Relaxed structures from a DFT study of these cases:
- a 2-atom Bi cluster on bare TaC(100)
- a single Bi adatom on bare TaC(100)
- a 3-atom Bi cluster on bare TaC(100)
- a 4-atom Bi cluster on bare TaC(100)
- a 5-atom Bi cluster on bare TaC(100)
- a 6-atom Bi cluster on bare TaC(100)

They can include metastable forms and reference structures, such as a clean host or a free molecule. Learned potentials proposed many of the starting structures, and made any amorphous part.

A slab (Bi6C52Ta52), relaxed in RPBE with the first 52 atoms held:
110
Lattice="11.3545 0 0 0 11.3545 0 0 0 25.2" pbc="T T F"
C 0 0 2
Ta 2.184 0.437 2
C 4.367 0.873 2
Ta 6.551 1.31 2
C 8.734 1.747 2
Ta 10.918 2.184 2
C 1.747 2.62 2
Ta 3.93 3.057 2
C 6.114 3.494 2
Ta 8.298 3.93 2
C 10.481 4.367 2
Ta 1.31 4.804 2
C 3.494 5.24 2
Ta 5.677 5.677 2
C 7.861 6.114 2
Ta 10.044 6.551 2
C 0.873 6.987 2
Ta 3.057 7.424 2
C 5.24 7.861 2
Ta 7.424 8.298 2
C 9.608 8.734 2
Ta 0.437 9.171 2
C 2.62 9.608 2
Ta 4.804 10.044 2
C 6.987 10.481 2
Ta 9.171 10.918 2
Ta 0 0 4.227
C 2.184 0.437 4.227
Ta 4.367 0.873 4.227
C 6.551 1.31 4.227
Ta 8.734 1.747 4.227
C 10.918 2.184 4.227
Ta 1.747 2.62 4.227
C 3.93 3.057 4.227
Ta 6.114 3.494 4.227
C 8.298 3.93 4.227
Ta 10.481 4.367 4.227
C 1.31 4.804 4.227
Ta 3.494 5.24 4.227
C 5.677 5.677 4.227
Ta 7.861 6.114 4.227
C 10.044 6.551 4.227
Ta 0.873 6.987 4.227
C 3.057 7.424 4.227
Ta 5.24 7.861 4.227
C 7.424 8.298 4.227
Ta 9.608 8.734 4.227
C 0.437 9.171 4.227
Ta 2.62 9.608 4.227
C 4.804 10.044 4.227
Ta 6.987 10.481 4.227
C 9.171 10.918 4.227
Ta 2.183 0.435 6.417
Ta 6.55 1.32 6.427
Ta 10.913 2.196 6.429
Ta 3.929 3.072 6.439
Ta 3.048 7.406 6.448
Ta 4.81 10.035 6.423
Ta 9.173 10.908 6.432
C 4.368 0.874 6.499
C 8.733 1.752 6.512
C 1.742 2.623 6.506
C 6.114 3.5 6.521
Ta 8.31 3.965 6.506
C 10.474 4.374 6.505
Ta 1.281 4.829 6.499
C 3.49 5.239 6.498
Ta 5.683 5.68 6.481
C 7.869 6.116 6.537
Ta 10.043 6.551 6.47
C 0.865 6.985 6.511
C 5.243 7.855 6.522
Ta 7.455 8.272 6.508
C 9.608 8.728 6.505
Ta 0.415 9.136 6.493
C 2.618 9.603 6.507
C 6.99 10.477 6.511
C -0.001 11.352 6.505
Ta 0.003 0.011 8.605
Ta 4.361 0.863 8.591
Ta 8.739 1.738 8.613
Ta 1.751 2.595 8.608
Ta 3.437 5.222 8.649
Ta 2.622 9.618 8.607
Ta 6.986 10.499 8.611
Ta 6.102 3.446 8.652
Ta 10.508 4.35 8.72
C 5.691 5.68 8.717
C 10.047 6.552 8.673
Ta 0.87 6.998 8.745
Ta 5.217 7.902 8.651
Ta 9.625 8.762 8.722
C 0.465 9.213 8.738
C 2.189 0.441 8.79
C 6.543 1.306 8.808
C 10.918 2.169 8.774
C 3.922 3.039 8.764
C 8.27 3.895 8.752
C 1.338 4.772 8.759
Ta 7.913 6.123 8.809
C 3.055 7.434 8.754
C 7.388 8.322 8.75
C 4.801 10.05 8.805
C 9.172 10.933 8.776
Bi 5.297 5.6 11.056
Bi 8.086 7.985 11.342
Bi 8.814 4.505 11.36
Bi 0.734 5.233 11.355
Bi 0.036 8.575 11.352
Bi 10.053 6.575 13.44

A slab (Bi6C52Ta52), relaxed in PBEsol with the first 52 atoms held:
110
Lattice="11.3545 0 0 0 11.3545 0 0 0 25.2" pbc="T T F"
C 0 0 2
Ta 2.184 0.437 2
C 4.367 0.873 2
Ta 6.551 1.31 2
C 8.734 1.747 2
Ta 10.918 2.184 2
C 1.747 2.62 2
Ta 3.93 3.057 2
C 6.114 3.494 2
Ta 8.298 3.93 2
C 10.481 4.367 2
Ta 1.31 4.804 2
C 3.494 5.24 2
Ta 5.677 5.677 2
C 7.861 6.114 2
Ta 10.044 6.551 2
C 0.873 6.987 2
Ta 3.057 7.424 2
C 5.24 7.861 2
Ta 7.424 8.298 2
C 9.608 8.734 2
Ta 0.437 9.171 2
C 2.62 9.608 2
Ta 4.804 10.044 2
C 6.987 10.481 2
Ta 9.171 10.918 2
Ta 0 0 4.227
C 2.184 0.437 4.227
Ta 4.367 0.873 4.227
C 6.551 1.31 4.227
Ta 8.734 1.747 4.227
C 10.918 2.184 4.227
Ta 1.747 2.62 4.227
C 3.93 3.057 4.227
Ta 6.114 3.494 4.227
C 8.298 3.93 4.227
Ta 10.481 4.367 4.227
C 1.31 4.804 4.227
Ta 3.494 5.24 4.227
C 5.677 5.677 4.227
Ta 7.861 6.114 4.227
C 10.044 6.551 4.227
Ta 0.873 6.987 4.227
C 3.057 7.424 4.227
Ta 5.24 7.861 4.227
C 7.424 8.298 4.227
Ta 9.608 8.734 4.227
C 0.437 9.171 4.227
Ta 2.62 9.608 4.227
C 4.804 10.044 4.227
Ta 6.987 10.481 4.227
C 9.171 10.918 4.227
Ta 2.182 0.437 6.381
Ta 6.55 1.318 6.388
Ta 10.913 2.195 6.392
Ta 3.929 3.07 6.399
Ta 1.277 4.83 6.448
Ta 5.684 5.68 6.445
Ta 10.042 6.551 6.425
Ta 3.045 7.407 6.407
Ta 0.414 9.135 6.446
Ta 4.808 10.037 6.384
Ta 9.173 10.91 6.394
C 4.367 0.875 6.455
C 8.733 1.753 6.467
C 1.742 2.624 6.463
C 6.114 3.499 6.472
Ta 8.31 3.966 6.457
C 10.473 4.375 6.456
C 3.486 5.24 6.455
C 7.87 6.118 6.483
C 0.863 6.985 6.461
C 5.242 7.856 6.474
Ta 7.456 8.275 6.457
C 9.609 8.728 6.456
C 2.617 9.604 6.464
C 6.99 10.478 6.465
C 11.353 11.352 6.461
Ta 0.003 0.012 8.532
Ta 4.359 0.864 8.516
Ta 8.739 1.738 8.538
Ta 1.752 2.599 8.533
Ta 2.617 9.618 8.532
Ta 6.985 10.497 8.535
Ta 6.104 3.438 8.57
Ta 10.508 4.348 8.625
Ta 3.435 5.223 8.565
C 5.689 5.681 8.622
C 10.045 6.552 8.594
Ta 0.868 6.997 8.645
Ta 5.211 7.909 8.568
Ta 9.624 8.765 8.626
C 2.188 0.441 8.698
C 6.542 1.306 8.712
C 10.918 2.17 8.688
C 3.922 3.042 8.681
C 8.267 3.894 8.665
C 1.339 4.772 8.669
Ta 7.915 6.125 8.696
C 3.056 7.433 8.676
C 7.385 8.323 8.663
C 0.464 9.214 8.653
C 4.799 10.051 8.709
C 9.171 10.932 8.69
Bi 5.37 5.618 10.898
Bi 8.806 4.52 11.181
Bi 0.713 5.241 11.177
Bi 8.091 7.966 11.17
Bi 0.021 8.553 11.175
Bi 10.043 6.568 13.191
